Simulation summary

In$_6$GaAs$_6$Sb [R3m], +2.4% biaxial strain in the (0001) plane by DFT-PBEsol → energy difference ΔE with respect to the unstrained lattice 10.61 meV per atom, mean in-plane stress σ$_∥$ (positive = tensile) 2.432 GPa
W$_3$Pd$_2$ [I4/mmm], +2% biaxial strain in the (110) plane by DFT-HSE06 (remark: doubtful) → energy difference ΔE with respect to the unstrained lattice 5.797 meV per atom
V5CoSi2 [P-4m2], +2.4% uniaxial strain along [110] by MACE-MPA-0 (machine-learned potential) → energy difference ΔE with respect to the unstrained lattice 5.363 meV per atom, tension-positive uniaxial stress 5.753 GPa
TiPdGe [Pnma], -1% biaxial strain in the (100) plane by MACE-MPA-0 (machine-learned potential) → energy difference ΔE with respect to the unstrained lattice 2.353 meV per atom, mean in-plane stress σ$_∥$ (positive = tensile) -2.438 GPa
hexagonal Mg$_2$Ni [P6$_2$22], +2.25% shear strain between [11-20] and [1-100] by EAM (force field) → energy difference ΔE with respect to the unstrained lattice 0.528 meV per atom, shearing stress 0.394 GPa
TaCoNi$_2$ [Amm2], +3% biaxial strain in the (001) plane, other dimensions held by CHGNet 0.3.0 (machine-learned potential) → energy difference ΔE with respect to the unstrained lattice 23.02 meV per atom, mean in-plane stress σ$_∥$ (positive = tensile) 9.287 GPa
Mn$_2$Fe$_9$Co [P-6m2], -3% uniaxial strain along [0001] by PET-OMat-S (machine-learned potential) → energy difference ΔE with respect to the unstrained lattice 11.57 meV per atom, tension-positive uniaxial stress -12.79 GPa
Nb$_2$MoO$_8$ [Cmm2], -1.2% uniaxial strain along [010] by DFT-r2SCAN → energy difference ΔE with respect to the unstrained lattice 1.977 meV per atom, tension-positive uniaxial stress -3.600 GPa
ordered Ba$_{0.8}$Ca$_{0.2}$Te [R-3m], -1.5% biaxial strain in the (0001) plane by DFT-r2SCAN → energy difference ΔE with respect to the unstrained lattice 3.231 meV per atom, mean in-plane stress σ$_∥$ (positive = tensile) -0.790 GPa
InSiS3 [P-31m], +3% uniaxial strain along [1-100] by MACE-MPA-0+D3(BJ) (machine-learned potential) → energy difference ΔE with respect to the unstrained lattice 5.467 meV per atom, tension-positive uniaxial stress 2.626 GPa
MgCd2Zn4Te7 [R3m], +1.5% biaxial strain in the (0001) plane, other dimensions held by MACE-MPA-0 (machine-learned potential) → energy difference ΔE with respect to the unstrained lattice 4.075 meV per atom, mean in-plane stress σ$_∥$ (positive = tensile) 1.291 GPa
delafossite LaCuO$_2$ [R-3m], -0.8% biaxial strain in the (10-10) plane by PET-OMat-S (machine-learned potential) → energy difference ΔE with respect to the unstrained lattice 1.438 meV per atom, mean in-plane stress σ$_∥$ (positive = tensile) -1.591 GPa
Ta3N5 [Cmcm], -1.5% uniaxial strain along [001] by DFT-r2SCAN → energy difference ΔE with respect to the unstrained lattice 3.289 meV per atom, tension-positive uniaxial stress -5.323 GPa
Pb$_5$GeO$_8$ [P-1], +2% biaxial strain in the (001) plane by rev-vdW-DF2 → energy difference ΔE with respect to the unstrained lattice 4.688 meV per atom, mean in-plane stress σ$_∥$ (positive = tensile) 2.359 GPa
In$_6$GaBi [P4/mmm], -1.5% biaxial strain in the (100) plane by DFT-r2SCAN (remark: doubtful) → energy difference ΔE with respect to the unstrained lattice 1.198 meV per atom
HfZrSe10 [Amm2], -1.2% biaxial strain in the (001) plane by PET-OMat-S+D3(BJ) (machine-learned potential) → energy difference ΔE with respect to the unstrained lattice 2.472 meV per atom, mean in-plane stress σ$_∥$ (positive = tensile) -1.352 GPa